Ba2Ag2Pd2Sb3 [I-4m2, tetragonal] was studied in PET-OMat-S (machine-learned potential), where its bulk modulus B equals 50 GPa.
Mo6SnSi [P4/mmm] was studied in r²SCAN, where its bulk modulus B equals 235 GPa.
CrRh [Pmma] (+3.6% shear strain between [010] and [001]) was studied in r²SCAN, where its mean nearest-neighbour (NN) spacing equals 2.534 Å, its shortest Rh nearest-neighbour distance equals 2.534 Å and its largest Rh–ligand distance in the first coordination shell equals 2.800 Å.
Ti2ZrMoC4 [C2/m, monoclinic] was studied in r2SCAN+D3(BJ), where its V/N equals 10.7 Å^3/atom.
Within HSE, TaCoNiGa [P4_2/mmc, tetragonal] (remark: doubtful) is found to have a magnetic moment per atom of 0.51 Bohr magnetons per atom.
BaAu4Se3 [Cmcm, orthorhombic] was studied in r²SCAN, where its mass per unit volume equals 10.01 g/cm^3, its mean nearest-neighbour (NN) spacing equals 2.703 Å, its a equals 3.982 Å, its cell parameter along the b axis equals 17.43 Å, its length of lattice vector c equals 11.11 Å and its average distance from the Au site to its first coordination shell equals 2.969 Å.
Within PET-MAD-S 1.6 (machine-learned potential), In3Ga3P2As4 [P3m1] is found to have a bulk modulus B of 62 GPa.
Within HISS, SrBa3Au4 [P3m1] (on the lattice of SrCa3Au4) is found to have a computed electronic band gap of 0.00 eV.